1. AgInAu₂ intermetallic in Pmm2: WC calculated energy gap 0.00 eV
2. Mo₃HfS₇Te in P3m1: rVV10 calculated energy gap 0.00 eV
3. MgBeZn₂Se₄ (magnesium beryllium zinc selenide) in R3m: DFT-r2SCAN calculated energy gap 2.46 eV
4. Ag3VSSe3 in R3m: DD-r2SCANH calculated energy gap 1.98 eV
5. SrAu5 in P6/mmm: DFT-r2SCAN calculated energy gap 0.00 eV
6. Li₂Mg₂InGaO₆ in C2: DD-RSH-CAM calculated energy gap 6.34 eV
7. Ge₄RuP₄ in P1, +3% (001) biaxial strain, out-of-plane dimension fixed: TPSS calculated energy gap 0.88 eV
8. Ba₆Co₂NiGe₃ (barium cobalt nickel germanide) in Cm: HSEsol calculated energy gap 0.00 eV